Simulation summary

Task: estimate the hybrid DFT (HSE06) result for oxygen replacing nitrogen (site 1 of 2) in Y₅TiN₆ in #12 (1 in 18).
Answer: average DOS within approximately ±0.4 eV of the Fermi level 0.160 states/eV per atom

Q: What does r²SCAN+D3(BJ)-ATM give for Pd substituting for Rh (next to 11 Nb and 3 Rh) in Nb13Rh3 in Amm2 (1 in 6)?
A: The average DOS within approximately ±0.4 eV of the Fermi level is 0.806 states/eV per atom.